When the reaction [C6H6N]* + SiH(NMe2)3 → NMe2* + [C6H6N]SiH(NMe2)2 (SiH(NMe2)3 = tris(dimethylamino)silane) at a full inhibitor layer of aniline (bound by aniline → C6H6N* + ½ H2; 5.4 per nm²), less one molecule per cell, on clean Cu(111) (supercell area 1.48 nm², p_gas = 10 Pa) is calculated with transition-state theory on rev-vdW-DF2//r2SCAN+rVV10 (remark: not checked against measurements; a lower path may exist; a surface atom is drawn up, over an unknown barrier; an inhibitor lifts off the surface, over an unknown barrier; from a constrained structure, not a true saddle; the final products' energy is unknown; with estimated vibrations), the log10 of the net rate per site in s⁻¹ at 150 °C, ignoring competing reactions is -46.5, the log10 of the net rate per site in s⁻¹ at 250 °C, ignoring competing reactions is -38.0 and the log10 of the net rate per site in s⁻¹ at 350 °C, ignoring competing reactions is -32.3.

We ran transition-state theory on ωB97M-V//r2SCAN+rVV10 on the reaction O-[C3H9Si]* + CoCp(CO)2 → O-Co(CO)2* + [C3H9Si]C5H5 (CoCp(CO)2 = dicarbonyl(cyclopentadienyl)cobalt) at a full inhibitor layer of (dimethylamino)trimethylsilane (bound by SiMe3(NMe2) + H* → SiC3H9* + C2H7N; 2.8 per nm²), less one molecule per cell, on amorphous SiO2 with 4.1 OH per nm² (1.45 nm² cell, gas at 10 Pa) (remark: not checked against measurements; from a constrained structure, not a true saddle; one patch of a glass that a learned potential made; the final products' energy is unknown; the slab has a lower form; with estimated vibrations) and found that its log10 of the net rate per site in s⁻¹ at 150 °C, ignoring competing reactions is -42.1, its log10 of the net rate per site in s⁻¹ at 250 °C, ignoring competing reactions is -34.1 and its log10 of the net rate per site in s⁻¹ at 350 °C, ignoring competing reactions is -28.7.

When the reaction Hf(NMe2)4 → C8H23HfN4* + H* (by C-H scission; Hf(NMe2)4 = tetrakis(dimethylamido)hafnium) at a full inhibitor layer of FC6H4NH2 (bound by FC6H4NH2 → C6H5NF* + ½ H2; 2.7 per nm²), less one molecule per cell, on clean W(110) (supercell area 1.48 nm², p_gas = 10 Pa) is calculated with transition-state theory on r2SCAN+rVV10 (remark: not checked against measurements; assumes that the H is carried off; with estimated vibrations), the log10 of the net rate per site in s⁻¹ at 150 °C, ignoring competing reactions is 4.1, the log10 of the net rate per site in s⁻¹ at 250 °C, ignoring competing reactions is 4.0 and the log10 of the net rate per site in s⁻¹ at 350 °C, ignoring competing reactions is 3.1.

When the reaction Mo(cht)(CO)2* + H2 → Mo(cht)(CO)(H2)* + CO on β-Si3N4(0001) with 6.0 OH and 6.0 NH per nm², carrying the product of Mo(cht)(CO)3 → Mo(cht)(CO)2* + CO (supercell area 1.50 nm², p_gas = 10 Pa) is calculated with transition-state theory on r2SCAN+rVV10 (remark: not checked against measurements; a lower path may exist; the precursor's own reaction is doubtful; the slab has a lower form), the log10 of the net rate per site in s⁻¹ at 150 °C, ignoring competing reactions is -15.9, the log10 of the net rate per site in s⁻¹ at 250 °C, ignoring competing reactions is -12.3, the log10 of the net rate per site in s⁻¹ at 350 °C, ignoring competing reactions is -9.9 and the log10 of the net rate per site in s⁻¹ at 450 °C, ignoring competing reactions is -8.1.

We ran transition-state theory on r2SCAN+rVV10 on the reaction C3H7Si* → C3H7* + Si* at a full inhibitor layer of trichloro(propyl)silane (bound by Si(nPr)Cl3 → SiC3H7* + 3 Cl*; 2.0 per nm²) on clean Mo(110) (1.54 nm² supercell) (remark: this method missed its lab check on layers' densities and losses; other bonds change too; the product can fall back, so it assumes a further step that takes 1 s; the products may lie far above their lowest places; with estimated vibrations) and found that its log10 of the net rate per site in s⁻¹ at 150 °C, ignoring competing reactions is -17.2, its log10 of the net rate per site in s⁻¹ at 250 °C, ignoring competing reactions is -13.9, its log10 of the net rate per site in s⁻¹ at 350 °C, ignoring competing reactions is -11.7 and its log10 of the net rate per site in s⁻¹ at 450 °C, ignoring competing reactions is -10.1.

When the reaction HfCl4 → HfCl4* (between the inhibitors) at a full inhibitor layer of 3-hexyne (bound by hexyne → C6H9* + ½ H2; 3.2 per nm²), less one molecule per cell, on bare cubic TaN(100), distorted (1.54 nm² cell, gas at 10 Pa) is calculated with transition-state theory on optB88-vdW//r2SCAN+rVV10 (remark: not checked against measurements; from a constrained structure, not a true saddle; its electronic state is in doubt; the ideal slab's distortion is peculiar to this cell; the top may be a constrained point on the way into the layer; with estimated vibrations), the log10 of the net rate per site in s⁻¹ at 150 °C, ignoring competing reactions is 2.6, the log10 of the net rate per site in s⁻¹ at 250 °C, ignoring competing reactions is 2.0 and the log10 of the net rate per site in s⁻¹ at 350 °C, ignoring competing reactions is 1.6.

We ran transition-state theory on r2SCAN+rVV10 on the reaction Hf(NMe2)4 → HfC8H24N4(H)* (in which the surface's O-H bond parts, with what it took from the surface in brackets; Hf(NMe2)4 = tetrakis(dimethylamido)hafnium) at a full inhibitor layer of butyl(dimethylamino)dimethylsilane (bound by SiMe2(nBu)(NMe2) + H* → SiC6H15* + C2H7N; 2.5 per nm²), less one molecule per cell, on a-HfO₂ (6.7 OH/nm²) (supercell area 1.19 nm², p_gas = 10 Pa) (remark: not checked against measurements; one patch of a glass that a learned potential made; the product can fall back, so it assumes a further step that takes 1 s; with estimated vibrations) and found that its log10 of the net rate per site in s⁻¹ at 150 °C, ignoring competing reactions is -3.8, its log10 of the net rate per site in s⁻¹ at 250 °C, ignoring competing reactions is -7.0 and its log10 of the net rate per site in s⁻¹ at 350 °C, ignoring competing reactions is -9.2.

When the reaction RuCpEt(CO)2 → Ru(C5H5)(CO)2* + Et* (RuCpEt(CO)2 = dicarbonyl(cyclopentadienyl)(ethyl)ruthenium) at a full inhibitor layer of aniline (bound by aniline → C6H6N* + ½ H2; 4.5 per nm²) on bare (100) face of TiN (supercell area 1.78 nm², p_gas = 10 Pa) is calculated with transition-state theory on r2SCAN+rVV10 (remark: not checked against measurements; from a constrained structure, not a true saddle; the final products' energy is unknown; the inhibitors move aside, over an unknown barrier; with estimated vibrations), the log10 of the net rate per site in s⁻¹ at 150 °C, ignoring competing reactions is -46.7, the log10 of the net rate per site in s⁻¹ at 250 °C, ignoring competing reactions is -37.9 and the log10 of the net rate per site in s⁻¹ at 350 °C, ignoring competing reactions is -31.8.

We ran transition-state theory on optB88-vdW//r2SCAN+rVV10 on the reaction SiMe3(NMe2) → SiMe3* + NMe2* (SiMe3(NMe2) = (dimethylamino)trimethylsilane) on bare Ta(110) (1.23 nm² cell, gas at 10 Pa) (remark: r2SCAN+rVV10 missed its lab check on sticking probabilities; a higher saddle may lie on the way; an unconfirmed saddle; crowded by its periodic images; the product can fall back, so it assumes a further step that takes 1 s; with estimated vibrations) and found that its log10 of the net rate per site in s⁻¹ at 150 °C, ignoring competing reactions is 1.1, its log10 of the net rate per site in s⁻¹ at 250 °C, ignoring competing reactions is 0.2, its log10 of the net rate per site in s⁻¹ at 350 °C, ignoring competing reactions is -0.7 and its log10 of the net rate per site in s⁻¹ at 450 °C, ignoring competing reactions is -2.6.

We ran transition-state theory on HSE06-D3(BJ)//r2SCAN+rVV10 on the reaction Mo(NtBu)2(NMe2)2 → Mo(NtBu)2(NMe2)* + NMe2* (Mo(NtBu)2(NMe2)2 = bis(tert-butylimido)bis(dimethylamido)molybdenum) on wz-CoO(0001) with 5.7 bridging OH nm⁻², as a model of the native oxide on cobalt (supercell area 1.40 nm², p_gas = 10 Pa) (remark: r2SCAN+rVV10 missed its lab check on sticking probabilities; a lower path may exist; the product can fall back, so it assumes a further step that takes 1 s; with estimated vibrations) and found that its log10 of the net rate per site in s⁻¹ at 150 °C, ignoring competing reactions is -3.2, its log10 of the net rate per site in s⁻¹ at 250 °C, ignoring competing reactions is -6.3, its log10 of the net rate per site in s⁻¹ at 350 °C, ignoring competing reactions is -8.4 and its log10 of the net rate per site in s⁻¹ at 450 °C, ignoring competing reactions is -9.9.

We ran transition-state theory on r2SCAN+rVV10 on the reaction [C2H5O]* + MoF6 → F* + [C2H5O]MoF5 at a full inhibitor layer of ethanol (bound by EtOH + OH* → C2H5O* + H2O; 5.4 per nm²) on a-Al₂O₃ (7.2 OH/nm²) (supercell area 1.11 nm², p_gas = 10 Pa) (remark: not checked against measurements; a higher saddle may lie on the way; from a constrained structure, not a true saddle; one patch of a glass that a learned potential made; the slab has a lower form; with estimated vibrations) and found that its log10 of the net rate per site in s⁻¹ at 400 °C, ignoring competing reactions is 1.9.

When the reaction HfCp2Me2 → C12H15Hf* + H* (by C-H scission; HfCp2Me2 = bis(cyclopentadienyl)dimethylhafnium) at a full inhibitor layer of acetic acid (bound by AcOH → C2H3O2* + ½ H2; 7.6 per nm²) on clean Ru(0001) (supercell area 1.57 nm², p_gas = 10 Pa) is calculated with transition-state theory on optB88-vdW//r2SCAN+rVV10 (remark: not checked against measurements; a surface atom is drawn up, over an unknown barrier; from a constrained structure, not a true saddle; the final products' energy is unknown; the inhibitors move aside, over an unknown barrier; with estimated vibrations), the log10 of the net rate per site in s⁻¹ at 150 °C, ignoring competing reactions is -62.8, the log10 of the net rate per site in s⁻¹ at 250 °C, ignoring competing reactions is -51.4 and the log10 of the net rate per site in s⁻¹ at 350 °C, ignoring competing reactions is -43.7.

We ran transition-state theory on HSE06-D3(BJ)//r2SCAN+rVV10 on the reaction Si2H6 → SiH2(SiH3)* + H* on buckled-dimer p(2×2) phase of the clean (100) face of germanium (supercell area 1.28 nm², p_gas = 10 Pa) (remark: r2SCAN+rVV10 missed its lab check on sticking probabilities; a lower path may exist; the product can fall back, so it assumes a further step that takes 1 s; the product may have a lower form) and found that its log10 of the net rate per site in s⁻¹ at 150 °C, ignoring competing reactions is 1.8, its log10 of the net rate per site in s⁻¹ at 250 °C, ignoring competing reactions is 1.4, its log10 of the net rate per site in s⁻¹ at 350 °C, ignoring competing reactions is 0.8 and its log10 of the net rate per site in s⁻¹ at 450 °C, ignoring competing reactions is -0.8.

We ran transition-state theory on optB88-vdW//r2SCAN+rVV10 on the reaction Ru(EtCp)2 → C14H17Ru* + H* (by C-H scission; Ru(EtCp)2 = bis(ethylcyclopentadienyl)ruthenium) at a full inhibitor layer of (dimethylamino)trimethylsilane (bound by SiMe3(NMe2) → SiC5H14N* + ½ H2; 2.0 per nm²) on clean Rh(111) (supercell area 0.99 nm², p_gas = 10 Pa) (remark: not checked against measurements; assumes that the H is carried off; crowded by its periodic images; its electronic state is in doubt; r2SCAN+rVV10's magnetism here may be an artefact; with estimated vibrations) and found that its log10 of the net rate per site in s⁻¹ at 150 °C, ignoring competing reactions is 0.9, its log10 of the net rate per site in s⁻¹ at 250 °C, ignoring competing reactions is 0.8 and its log10 of the net rate per site in s⁻¹ at 350 °C, ignoring competing reactions is 0.5.

When the reaction Mo(PhEt)(PhEt·H)* + H2 → MoH(PhEt)* + PhEt·H2 on a-TiO₂ (4.1 OH/nm²) bearing O-Mo(PhEt)(PhEt·H)* formed by O-H* + Mo(PhEt)2 → O-Mo(PhEt)(PhEt·H)* (supercell area 1.46 nm², p_gas = 10 Pa) is calculated with transition-state theory on HSE06-D3(BJ)//r2SCAN+rVV10 (remark: not checked against measurements; a lower path may exist; one patch of a glass that a learned potential made; other bonds change too; the precursor's own reaction is doubtful), the log10 of the net rate per site in s⁻¹ at 150 °C, ignoring competing reactions is -8.5, the log10 of the net rate per site in s⁻¹ at 250 °C, ignoring competing reactions is -5.3, the log10 of the net rate per site in s⁻¹ at 350 °C, ignoring competing reactions is -3.3 and the log10 of the net rate per site in s⁻¹ at 450 °C, ignoring competing reactions is -2.1.

When the reaction Ru(EtCp)2 → Ru(EtCp)* + EtCp* (Ru(EtCp)2 = bis(ethylcyclopentadienyl)ruthenium) at a full inhibitor layer of butylphosphonic acid (bound by BuPO3H2 → PC4H10O3* + ½ H2; 5.4 per nm²), less one molecule per cell, on clean Co(0001) (supercell area 1.47 nm², p_gas = 10 Pa) is calculated with transition-state theory on r2SCAN+rVV10 (remark: not checked against measurements; a surface atom is drawn up, over an unknown barrier; from a constrained structure, not a true saddle; the final products' energy is unknown; with estimated vibrations), the log10 of the net rate per site in s⁻¹ at 150 °C, ignoring competing reactions is -60.3, the log10 of the net rate per site in s⁻¹ at 250 °C, ignoring competing reactions is -49.0 and the log10 of the net rate per site in s⁻¹ at 350 °C, ignoring competing reactions is -41.3.